r²SCAN+rVV10 gives GdTbAg2Te4 (gadolinium terbium silver telluride) (Cmm2) a Gd spin moment magnitude (with SOC, without Tb 4f moments) of 6.98 μ_B.
r2SCAN predicts that GdTbCu2O2Te2 (P4mm) has a Gd spin moment magnitude (with SOC, without Tb 4f moments) of 6.83 μ_B.